Task: estimate the HSE06 result for AlIn2Te2S2 (Cm).
Answer: density of states within about 0.2 eV of the Fermi energy 0.236 states/eV per atom

Task: estimate the sX-LDA result for WAl (P4/nmm) (keeping the WSi lattice).
Answer: density of states within about 0.2 eV of the Fermi energy 0.364 states/eV per atom and mean Fermi velocity ⟨vF⟩ 5.939 10⁵ m/s

Task: estimate the PBEsol result for Cu2InGa (P4/mmm) (on the lattice of Ir2InGa).
Answer: density of states within about 0.2 eV of the Fermi energy 0.351 states/eV per atom, mean Fermi velocity ⟨vF⟩ 10.07 10⁵ m/s, free-carrier plasma energy averaged over all directions 9.033 eV, ħω_p,ab 8.665 eV, bare c-axis plasma frequency ωp,c 9.727 eV and direction-averaged ρλ 7.509 10⁻¹⁶ Ω m²

Q: What does LDA give for TiS2 (P63mc) (biaxial ε∥ = +2.4%, (0001) plane)?
A: The density of states within about 0.2 eV of the Fermi energy is 0.248 states/eV per atom, the strain energy per atom is 11.14 meV per atom and the half-trace of the in-plane stress tensor (compression negative) is 4.111 GPa.

Q: What does LDA give for PdIn2 (I4/mcm) (biaxial ε∥ = -1.6%, (100) plane)?
A: The density of states within about 0.2 eV of the Fermi energy is 0.390 states/eV per atom.

Task: estimate the LDA result for ordered Sn0.5Ge0.25Si0.25 (Pmm2) (P = 1 GPa).
Answer: density of states within about 0.2 eV of the Fermi energy 0.057 states/eV per atom

Task: estimate the r²SCAN+SOC result for BaPtPb3 (I4mm) (remark: doubtful).
Answer: density of states within about 0.2 eV of the Fermi energy 0.307 states/eV per atom

Q: What does r2SCAN give for CoPt8 (I4/mmm)?
A: The density of states within about 0.2 eV of the Fermi energy is 1.035 states/eV per atom, the spin polarization P close to the Fermi level is -16.95 % and the highest spin moment of any atom is 2.344 Bohr magnetons.

Q: What does r2SCAN give for Ag2CuIn (I4/mmm) (keeping the Pd2CuIn lattice)?
A: The density of states within about 0.2 eV of the Fermi energy is 0.241 states/eV per atom, the mean Fermi velocity ⟨vF⟩ is 14.38 10⁵ m/s, the free-carrier plasma energy averaged over all directions is 9.256 eV, the ħω_p,ab is 9.159 eV, the bare c-axis plasma frequency ωp,c is 9.447 eV and the direction-averaged ρλ is 8.278 10⁻¹⁶ Ω m².

Q: What does LDA give for ScPtCuIn (F-43m) (keeping the ScPtPdIn lattice)?
A: The density of states within about 0.2 eV of the Fermi energy is 0.518 states/eV per atom and the mean Fermi velocity ⟨vF⟩ is 5.582 10⁵ m/s.

Q: What does r2SCAN give for CoSi (P21/c)?
A: The density of states within about 0.2 eV of the Fermi energy is 0.140 states/eV per atom.

Task: estimate the PBEsol result for Mg4CuGa (I422) (biaxial ε∥ = -1.5%, (100) plane).
Answer: density of states within about 0.2 eV of the Fermi energy 0.387 states/eV per atom and half-trace of the in-plane stress tensor (compression negative) -0.827 GPa